r2SCAN gives the (110) surface of SnPtGe (space group F-43m) (6.6 Å film) an avg. NN distance r_NN of 2.615 Å, a height difference between the highest and lowest nuclei in the film of 4.785 Å and a closest atom–atom distance of 2.504 Å.

r2SCAN gives a neutral germanium-on-aluminum antisite defect (Ge_{Al}) in AlBaGe (space group P-6m2, #187) (24-atom cell) a DOS within ~0.4 eV of E_F of 0.456 states/eV per atom.

MS1 gives the (10-10) surface of HfRhAs (space group P-62m) (22.9 Å film) a work function of 3.67 eV.

HSE06 gives a GaIn3P3Sb(010) slab (space group Amm2, #38) (8.4 Å film) a calculated E_g of 0.89 eV.

r2SCAN gives an AlHf2Si2(100) slab (space group Immm, #71) (7.7 Å film) a surface energy σ of 1.87 J/m2.

HSE06 gives a magnesium atom occupying an indium lattice site (Mg_{In}) (site 4 of 6) in In6PAs4Sb (space group P3m1, #156) (1 in 18) a calculated HOMO-LUMO gap of 0.000 eV.

r2SCAN gives a neutral boron interstitial (B_{i}) in magnesium boron nitride (space group P4/mmm, #123) (56-atom cell, from the pure elements) a defect formation enthalpy ΔH_f of 2.08 eV.

TM predicts that NiUSrBaO6 (space group F-43m, #216) (remark: doubtful: the cell and its end members may not have kept one structure) has an E_mix (ref. Ba2UNiO6 and Sr2UNiO6, both Fm-3m) of 4.066 meV atom⁻¹.

mBEEF predicts that a PtIr5Sc6(010) slab (space group Cmmm, #65) (19.9 Å film) has a DOS within ~0.2 eV of E_F of 0.562 states/eV per atom.

mBEEF gives Bi substituting for Sn in Cu2ZnSnS4 (space group I-4) (1 in 5) a calculated width of the largest electronic gap close to E_F of 0.642 eV and a calculated HOMO-LUMO gap of 0.000 eV.

r2SCAN gives Si substituting for N in Sc3NO3 (space group P21/m) (1 in 4) a unit-cell edge length a of 6.060 Å, a b-axis lattice constant of 3.258 Å, a cell parameter along the c axis of 8.771 Å, an avg. dopant–NN distance (5 neighbors) of 2.435 Å and a volume change per atom of 5.631 %.

SOGGA gives a (11-20) film of Rb2K2BeAs2 (about 8 Å thick (on the ordered crystal's own axes), with Fe for the outermost Be) a maximum spin magnetic moment on a single atom of 3.101 Bohr magnetons.

r2SCAN gives a Sc2SiS(11-20) slab (space group R-3m, #166) (7.4 Å film) an avg. NN distance r_NN of 2.569 Å, a height difference between the highest and lowest nuclei in the film of 6.029 Å and a closest atom–atom distance of 2.544 Å.

HSE06 gives the (100) surface of Sr2AlBiO6 (space group I4/m) (8.3 Å film) a CBM depth below vacuum of 4.93 eV.

r²SCAN+D3(BJ) gives a 2D form of SnPd5Se2 (space group I4/mmm, #139) (1 layer) (remark: doubtful) a DOS within ~0.2 eV of E_F of 0.455 states/eV per atom.

HSE06 predicts that Ca3PBr3 (space group Pm-3m) has a unit-cell edge length a of 5.883 Å, a crystal density of 3.188 g/cm^3, an avg. NN distance r_NN of 2.942 Å and a mean interatomic distance between bromine and its 4 nearest neighbouring atoms of 2.942 Å.